We ran DD-r2SCAN on C on As's site in zinc-blende GaAs (space group F-43m) (in its lowest form at each charge) and found that its V_rel (q = -1, EF = VBM) is -27.1 Å3, its relaxation volume for q = -1, EF at the CBM is -45.4 Å3, its strain derivative of the defect formation energy, dE_f/dε, for biaxial tension in the (001) plane, q = -1, EF at the VBM is 145 meV/% and its strain sensitivity of the charged-state formation energy at the VBM, q = -1, uniaxial tensile stress along [110], signed per unit tensile strain is 71 meV/%.

We ran DD-r2SCAN on carbon on the silicon site neighboring interstitial copper (C_Si–Cu_i) in alpha-quartz SiO2 (global-minimum configuration found for each charge state) (remark: not checked against measurements) and found that its V_rel (q = +2, EF = VBM) is -12.4 Å3 and its relaxation volume for q = +2, EF at the CBM is 28.9 Å3.

We ran DFT-HSE06 on boron on the magnesium site neighboring a missing oxygen atom (BMg–VO) in B1 MgO (global-minimum configuration found for each charge state) (remark: not checked against measurements) and found that its V_rel (q = +1, EF = VBM) is 3.4 Å3, its relaxation volume for q = +1, EF at the CBM is 13.8 Å3, its lowest (most negative or least positive) strain derivative of the formation energy among defect orientations, (001) biaxial tension, charge state +1, Fermi level at the valence band maximum is -53 meV/%, its biaxial strain coefficient of the defect formation energy ((001) plane, tensile positive), highest value over all orientations, charge state +1, Fermi energy at the valence-band edge is -41 meV/%, its rate of change of the formation energy with uniaxial-stress tensile strain along [110], q = +1, Fermi energy at the valence band edge, lowest value over orientations is -51 meV/% and its upper limit over orientations of the formation energy vs. tensile strain slope, uniaxial stress along [110], charge +1, Fermi energy at the valence band edge is 12 meV/%.

When interstitial rhodium (Rh_i) in beta-Si3N4 (global-minimum configuration found for each charge state) is calculated with DFT-HSE06 (remark: not checked against measurements), the V_rel (q = -1, EF = VBM) is 2.5 Å3, the relaxation volume for q = -1, EF at the CBM is 0.3 Å3, the strain derivative of the defect formation energy, dE_f/dε, for biaxial tension in the (001) plane, q = -1, EF at the VBM is 53 meV/%, the rate of change of the formation energy with uniaxial-stress tensile strain along [100], q = -1, Fermi energy at the valence band edge, lowest value over orientations is 2 meV/% and the upper limit over orientations of the formation energy vs. tensile strain slope, uniaxial stress along [100], charge -1, Fermi energy at the valence band edge is 26 meV/%.

When Rh on Zr's site in monoclinic ZrO2 (space group P21/c) (in its lowest form at each charge) is calculated with DD-r2SCAN (remark: not checked against measurements), the V_rel (q = -1, EF = VBM) is 0.6 Å3, the relaxation volume for q = -1, EF at the CBM is 0.3 Å3, the strain derivative of the defect formation energy, dE_f/dε, for biaxial tension in the (001) plane, q = -1, EF at the VBM is 49 meV/% and the strain sensitivity of the charged-state formation energy at the VBM, q = -1, uniaxial tensile stress along [100], signed per unit tensile strain is -49 meV/%.

We ran DFT-r2SCAN on sodium on the indium site (NaIn) in zinc-blende InP (global-minimum configuration found for each charge state) and found that its V_rel (q = -1, EF = VBM) is 6.8 Å3, its relaxation volume for q = -1, EF at the CBM is -6.9 Å3, its strain derivative of the defect formation energy, dE_f/dε, for biaxial tension in the (001) plane, q = -1, EF at the VBM is -26 meV/%, its rate of change of the formation energy with uniaxial-stress tensile strain along [110], q = -1, Fermi energy at the valence band edge, lowest value over orientations is -26 meV/% and its upper limit over orientations of the formation energy vs. tensile strain slope, uniaxial stress along [110], charge -1, Fermi energy at the valence band edge is 0 meV/%.

When interstitial gold (Au_i) in wurtzite GaN (space group P6_3mc) (global-minimum configuration found for each charge state) is calculated with DFT-HSE06 (remark: not checked against measurements), the defect relaxation volume for q = 0 is 24.3 Å3, the slope of the defect formation energy versus biaxial strain in the (001) plane (tensile positive) for charge state 0 is -496 meV/%, the minimum ∂E_form/∂ε over orientations, uniaxial tension along [100] with lateral relaxation, charge state 0 is -213 meV/% and the rate of change of the formation energy with uniaxial-stress tensile strain along [100], q = 0, highest value over orientations is -129 meV/%.

We ran DFT-r2SCAN on interstitial oxygen (O_i) in tetragonal MoSi2 (space group I4/mmm) and found that its relaxation volume V_rel calculated with a supercell of 225 lattice sites is 11.0 Å3, its shortest defect–Si distance is 1.79 Å and its Q_Bader(O), defect atom is -1.67 e.

We ran DFT-r2SCAN on a carbon antisite on the silicon site neighboring interstitial hydrogen (C_Si–H_i) in 4H-SiC (space group P6_3mc) (global-minimum configuration found for each charge state) (remark: not checked against measurements) and found that its V_rel (q = -1, EF = VBM) is -1.1 Å3, its relaxation volume for q = -1, EF at the CBM is -1.5 Å3, its strain derivative of the defect formation energy, dE_f/dε, for biaxial tension in the (001) plane, q = -1, EF at the VBM is -27 meV/%, its rate of change of the formation energy with uniaxial-stress tensile strain along [100], q = -1, Fermi energy at the valence band edge, lowest value over orientations is -68 meV/% and its upper limit over orientations of the formation energy vs. tensile strain slope, uniaxial stress along [100], charge -1, Fermi energy at the valence band edge is 104 meV/%.

When B on N's site in theta-TaN (space group P-6m2) is calculated with DFT-PBEsol (remark: not checked against measurements), the V_rel is 3.3 Å3, the strain derivative of the formation energy under tensile biaxial strain in the (001) plane is -151 meV/% and the formation energy change per unit tensile strain under [100] uniaxial stress is -53 meV/%.

We ran DD-r2SCAN on a substitutional chromium dopant (CrGe) in diamond-cubic Ge (space group Fd-3m) (global-minimum configuration found for each charge state) and found that its defect relaxation volume for q = 0 is 2.7 Å3, its slope of the defect formation energy versus biaxial strain in the (001) plane (tensile positive) for charge state 0 is -16 meV/% and its formation energy change per unit tensile strain under [110] uniaxial stress, defect charge 0 is -8 meV/%.

When interstitial In in hexagonal La2O3 (space group P-3m1) (in the lowest form on its migration path) is calculated with DFT-HSE06 (remark: a rival form or path lies close; not checked against measurements), the V_rel (q = +1, EF = VBM) is 26.2 Å3 and the relaxation volume for q = +1, EF at the CBM is 27.0 Å3.

We ran DFT-HSE06 on interstitial titanium (Ti_i) in diamond (C) (in the lowest-energy configuration along its migration path) (remark: the same calculation in r2SCAN missed its lab check) and found that its defect relaxation volume for q = 0 is 20.2 Å3.

We ran DFT-r2SCAN on molybdenum on the tantalum site (MoTa) in rock-salt TaC (remark: not checked against measurements) and found that its V_rel is -1.3 Å3, its strain derivative of the formation energy under tensile biaxial strain in the (001) plane is 43 meV/% and its formation energy change per unit tensile strain under [100] uniaxial stress is 18 meV/%.

We ran DFT-PBEsol on interstitial phosphorus (P_i) in sinoite (Si2N2O) (in the lowest-energy configuration along its migration path) (remark: not checked against measurements) and found that its V_rel (q = -1, EF = VBM) is 10.9 Å3 and its relaxation volume for q = -1, EF at the CBM is 0.5 Å3.

When Cd on Hf's site in monoclinic HfO2 (space group P21/c) (in its lowest form at each charge) is calculated with DFT-r2SCAN (remark: not checked against measurements), the defect relaxation volume for q = 0 is 7.7 Å3, the slope of the defect formation energy versus biaxial strain in the (001) plane (tensile positive) for charge state 0 is -180 meV/% and the formation energy change per unit tensile strain under [100] uniaxial stress, defect charge 0 is -86 meV/%.

We ran DFT-HSE06 on vanadium on the boron site in cubic BN (global-minimum configuration found for each charge state) (remark: not checked against measurements) and found that its V_rel (q = +1, EF = VBM) is 10.2 Å3, its relaxation volume for q = +1, EF at the CBM is 10.7 Å3, its lowest (most negative or least positive) strain derivative of the formation energy among defect orientations, (001) biaxial tension, charge state +1, Fermi level at the valence band maximum is -420 meV/%, its biaxial strain coefficient of the defect formation energy ((001) plane, tensile positive), highest value over all orientations, charge state +1, Fermi energy at the valence-band edge is -359 meV/%, its rate of change of the formation energy with uniaxial-stress tensile strain along [110], q = +1, Fermi energy at the valence band edge, lowest value over orientations is -212 meV/% and its upper limit over orientations of the formation energy vs. tensile strain slope, uniaxial stress along [110], charge +1, Fermi energy at the valence band edge is -181 meV/%.

When interstitial Na in cubic Sc2O3 (space group Ia-3) (in the lowest form on its migration path) is calculated with DFT-PBEsol (remark: not checked against measurements), the V_rel (q = +1, EF = VBM) is 7.5 Å3 and the relaxation volume for q = +1, EF at the CBM is 8.5 Å3.

We ran DFT-r2SCAN on H_i diffusion in orthorhombic IrSi (space group Pnma) (highest saddle point on the [010] migration path, H adjacent to 2 Ir and 1 Si) (remark: rough, from a coarse k-mesh) and found that its V_rel is 4.0 Å3.

When tantalum on the aluminum site (TaAl) in corundum (Al2O3) (global-minimum configuration found for each charge state) is calculated with DD-r2SCAN (remark: not checked against measurements), the V_rel (q = +2, EF = VBM) is 9.7 Å3, the relaxation volume for q = +2, EF at the CBM is 25.8 Å3, the strain derivative of the defect formation energy, dE_f/dε, for biaxial tension in the (001) plane, q = +2, EF at the VBM is -97 meV/% and the strain sensitivity of the charged-state formation energy at the VBM, q = +2, uniaxial tensile stress along [100], signed per unit tensile strain is -34 meV/%.

When Ti on Al's site in B2 RuAl (space group Pm-3m) is calculated with DFT-PBEsol (remark: not checked against measurements), the V_rel is 1.9 Å3, the strain derivative of the formation energy under tensile biaxial strain in the (001) plane is -28 meV/% and the formation energy change per unit tensile strain under [100] uniaxial stress is -9 meV/%.

We ran RPBE on tin on the titanium site (SnTi) in C54 TiSi2 (space group Fddd) (remark: not checked against measurements) and found that its V_rel is 11.8 Å3, its strain derivative of the formation energy under tensile biaxial strain in the (001) plane is -119 meV/% and its formation energy change per unit tensile strain under [100] uniaxial stress is -21 meV/%.

When gold on the gallium site (AuGa) in monoclinic Ga2O3 (global-minimum configuration found for each charge state) is calculated with DFT-HSE06 (remark: not checked against measurements), the V_rel (q = +1, EF = VBM) is 5.8 Å3 and the relaxation volume for q = +1, EF at the CBM is 13.2 Å3.

When F on O's site next to a vacancy of O in rutile GeO2 (space group P42/mnm) (in its lowest form at each charge) is calculated with DFT-r2SCAN (remark: not checked against measurements), the defect relaxation volume for q = 0 is 9.4 Å3.

When aluminum on the hafnium site neighboring a missing oxygen atom (AlHf–VO) in monoclinic HfZrO4 (space group Pc) (ordered alloy, lowest-energy configuration for each charge state) is calculated with DFT-HSE06 (remark: not checked against measurements), the V_rel (q = +1, EF = VBM) is -0.1 Å3, the relaxation volume for q = +1, EF at the CBM is 1.7 Å3, the strain derivative of the defect formation energy, dE_f/dε, for biaxial tension in the (001) plane, q = +1, EF at the VBM is 25 meV/% and the strain sensitivity of the charged-state formation energy at the VBM, q = +1, uniaxial tensile stress along [100], signed per unit tensile strain is -20 meV/%.

We ran DFT-r2SCAN on B_i diffusion in cubic Al3Sc (space group Pm-3m) (highest saddle point along the three-dimensional migration path, B adjacent to 4 Al and 2 Sc) (remark: rough, from a coarse k-mesh) and found that its V_rel is 15.1 Å3.

When arsenic on the oxygen site (AsO) in c-In2O3 (global-minimum configuration found for each charge state) is calculated with DFT-HSE06 (remark: not checked against measurements), the V_rel (q = +1, EF = VBM) is 18.3 Å3, the relaxation volume for q = +1, EF at the CBM is 24.3 Å3, the lowest (most negative or least positive) strain derivative of the formation energy among defect orientations, (001) biaxial tension, charge state +1, Fermi level at the valence band maximum is -305 meV/%, the biaxial strain coefficient of the defect formation energy ((001) plane, tensile positive), highest value over all orientations, charge state +1, Fermi energy at the valence-band edge is -15 meV/%, the rate of change of the formation energy with uniaxial-stress tensile strain along [110], q = +1, Fermi energy at the valence band edge, lowest value over orientations is -149 meV/% and the upper limit over orientations of the formation energy vs. tensile strain slope, uniaxial stress along [110], charge +1, Fermi energy at the valence band edge is 31 meV/%.

When chlorine on the silicon site (ClSi) in orthorhombic RhSi (space group Pnma) is calculated with DFT-r2SCAN, the relaxation volume V_rel calculated with a supercell of 192 lattice sites is 6.0 Å3, the shortest defect–Rh distance is 2.42 Å, the distance of the Cl defect atom from the centre of its site is 0.14 Å and the Q_Bader(Cl), defect atom is -0.48 e.

When antimony on the nickel site (SbNi) in MnP-type NiSi (space group Pnma) is calculated with DFT-r2SCAN (remark: not checked against measurements), the V_rel is 18.0 Å3, the strain derivative of the formation energy under tensile biaxial strain in the (001) plane is -309 meV/% and the formation energy change per unit tensile strain under [100] uniaxial stress is -33 meV/%.

When a phosphorus antisite on the gallium site (PGa) in cubic GaP (global-minimum configuration found for each charge state) is calculated with DFT-HSE06 (remark: not checked against measurements), the V_rel (q = +2, EF = VBM) is -2.0 Å3, the relaxation volume for q = +2, EF at the CBM is -8.4 Å3, the strain derivative of the defect formation energy, dE_f/dε, for biaxial tension in the (001) plane, q = +2, EF at the VBM is 12 meV/% and the strain sensitivity of the charged-state formation energy at the VBM, q = +2, uniaxial tensile stress along [110], signed per unit tensile strain is 6 meV/%.

We ran DFT-r2SCAN on off-center substitutional N at the W site in tetragonal W5Si3 (space group I4/mcm) (W 4b site) and found that its relaxation volume V_rel calculated with a supercell of 192 lattice sites is -3.6 Å3, its shortest defect–Si distance is 1.84 Å, its distance of the N defect atom from the centre of its site is 1.37 Å and its Q_Bader(N), defect atom is -1.65 e.

When interstitial zinc (Zn_i) in diamond cubic Si (global-minimum configuration found for each charge state) is calculated with DFT-HSE06, the defect relaxation volume for q = 0 is 10.3 Å3, the slope of the defect formation energy versus biaxial strain in the (001) plane (tensile positive) for charge state 0 is -79 meV/% and the formation energy change per unit tensile strain under [110] uniaxial stress, defect charge 0 is -37 meV/%.